First-principles data

Crystal; Space group; System; Theory; Result
Zr3Rh2AuAl3; P-62m; (10-10) surface, 6.3 Å film; DFT-HSE06; N(E) within ~0.2 eV of EF 0.542 states/eV per atom
W2Mo2Co; Cm, monoclinic; (010) slab, 9.4 Å thick film; PET-OMat-S (machine-learned potential); surface energy σ 2.9 J m-2
MnAl; Pm-3m, cubic; -; DFT-PBEsol; net magnetization 0.9 μB/atom
Hf4Nb2Al3C3; C2/c, monoclinic; neutral Hf-site vacancy (VHf) (site 1 of 2), supercell size: 24 atoms; DFT-PBEsol; N(E) within ~0.4 eV of EF 0.447 states/eV per atom
InGaAl3P5; Imm2, orthorhombic; (100) slab, 5.9 Å thick film; DFT-r2SCAN; ionization potential 5.7 eV
Zr5RuCo4; P4/mmm, tetragonal; (110) slab, 9.0 Å thick film; DFT-r2SCAN; "mean nearest-neighbour distance 2.664 Å; geometric slab thickness excluding atomic radii 6.987 Å; minimum interatomic distance 2.562 Å"
MgMnRhPt; F-43m, cubic; -; DFT-PBEsol; "N(E) within ~0.2 eV of EF 0.476 states/eV per atom; mean magnitude of the group velocity on the Fermi surface 3.182 10⁵ m/s; spin polarisation near the Fermi level 39.17 %; arithmetic mean of the Voigt and Reuss shear moduli 76.24 GPa; E_Hill 197.5 GPa; elastic constant C11 223.7 GPa"
layered LiNbO2; -; Li-site Ir (IrLi), 5.56% Ir-doped; BLYP; "total spin magnetic moment of the cell 2 μ_B; maximum spin magnetic moment on a single atom 1.375 μ_B"